Simulation summary

## HgIn2S2 (P-3m1)
r2SCAN+rVV10 results
computed least direct gap: 1.21 eV

## KRbSe (No. 62)
a learned potential, on a structure that the potential relaxed and DFT didn't results
volume by a learned potential, on a structure that it relaxed and DFT didn't: 35.86 Å³ per atom
formation energy by a learned potential, on a structure that it relaxed and DFT didn't: -1.214 eV per atom
energy above rivals by a learned potential, on a structure that it relaxed and DFT didn't: 56 meV per atom

## Pb₂Cs₃F₇ (No. 62)
r2SCAN results
energy of formation: -2.7 eV/atom

## SnZnK₂Se₄ (No. 82)
r2SCAN results
energy of formation: -1.0 eV/atom

## La₂NI₂Br (No. 72), temperature: 300
r2SCAN results
lattice thermal conductivity in its best direction at 300 K by the Boltzmann equation in r2SCAN: 1.48 W/(m K)
mean lattice thermal conductivity with one isotope of each element at 300 K by the Boltzmann equation in r2SCAN: 0.79 W/(m K)
share of the heat-carrying phonons' scattering that is by four-phonon collisions at 300 K by the Boltzmann equation in r2SCAN: 11 %
free path beyond which half of the heat is carried at 300 K by the Boltzmann equation in r2SCAN: 2.1 nm

## ordered Cs₀.₄Li₀.₆I (No. 12)
r2SCAN+rVV10 results
net moment: 0.0 μB/atom

## Sn₂CaN₂ (No. 164)
a fit to the RPA's screening (on r2SCAN's bands) results
inverse range of the screening: 1.27 Å⁻¹

## AuCu3-type Pt₃Lu
r2SCAN results
density: 18.98 g/cm³
energy above competing phases: -173 meV/atom
cohesive energy: 6.46 eV/atom
states at Fermi level: 0.74 per eV per atom

## wurtzite lithium chloride
r2SCAN results
computed band gap: 6.7 eV
expt.: LiCl (rock salt, Fm-3m): band gap 9.4 eV (mostly low-temperature values)

## Al₂Be₂Cu₂Co₃ (No. 107)
r2SCAN results
density: 6.70 g/cm³
cohesive energy: 4.36 eV/atom
states at Fermi level: 0.229 per eV per atom

## AcS₃ (No. 176)
time-dependent LDA results
main peak of electron energy loss by TDDFT: 20.1 eV

## CaSiBr (No. 194)
r2SCAN+rVV10 results
volume: 26 Å³/atom